Calculated properties

Within HSE06, Ba4SrH4(CN2)3 [Pba2] is found to have a theoretical E<sub>gap</sub> of 3.5 eV.
Within SCAN, SrLaAlGeO6 [R3] is found to have a density of 6.42 g/cc.
cubic HgPd<sub>4</sub>Sb<sub>12</sub> [Im-3] was studied in r2SCAN+rVV10, where its E<sub>form</sub> equals -0.2 eV per atom.
Within r2SCAN, a (0001) slab of rhombohedral Sn<sub>4</sub>Zr<sub>9</sub>N<sub>6</sub> [R-3m] is found to have a r²SCAN adsorption energy E<sub>ads</sub> of molecularly adsorbed H<sub>2</sub>O of -0.11 eV.
The (4-3-11) surface of Y3Ni3Ir [R-3] (no spin) was studied in r2SCAN, where its surface energy equals 1.3 J/m^2.
Within r2SCAN, monoclinic Cu<sub>4</sub>Pd<sub>10</sub>Ta [C2/m] is found to have a shear modulus G of 56 GPa and a Young's modulus (Y) of 154 GPa.
Within r2SCAN, orthorhombic Zn<sub>9</sub>CuNi<sub>12</sub>RbSb<sub>2</sub> [Pmm2] is found to have a cell volume per atom of 14 Å³ per atom.
Within r2SCAN, orthorhombic Pd<sub>4</sub>Sr<sub>3</sub>H<sub>11</sub> [Fmm2] is found to have an E<sub>form</sub> of -0.5 eV per atom.
Within r2SCAN+rVV10, tetragonal TaSiTe [P4/nmm] is found to have a theoretical E<sub>gap</sub> of 0.0 eV.
Within r2SCAN, the (110) surface of TiP2 [I4/mcm] is found to have a vacuum work function of 5.4 eV.
Within r2SCAN, Hf3N2Te [P63/mmc] is found to have an E<sub>form</sub> of -1.3 eV per atom.
Within r2SCAN+rVV10, monoclinic Bi<sub>8</sub>Rh<sub>5</sub> [C2/m] is found to have an E<sub>form</sub> of -0.2 eV per atom.